{"formula": "Ba2Mn2Fe7AlO16", "sg": "P2", "xc": "r2SCAN+U", "largest atomic moment [μB]": 4.22, "magnetisation [T]": 0.00, "lead of parallel spins over the best other order [meV per magnetic atom]": -290}
{"formula": "BiI2F", "sg": "P-3m1, trigonal", "case": "(10-10) surface plane", "xc": "r2SCAN+rVV10", "surface energy [J/m2]": 0.18}
{"formula": "Be2VO4", "sg": "Cmce, orthorhombic", "xc": "r2SCAN+U", "density [g/cm³]": 3.89, "energy above competing phases [meV/atom]": 146}
{"formula": "Ni2CrO5", "sg": "I41/amd, tetragonal", "xc": "r2SCAN+U", "largest altermagnetic splitting [eV]": 0.30, "mean altermagnetic splitting [eV]": 0.068, "lead of the best altermagnetic order over the best other [meV per magnetic atom]": 13.9}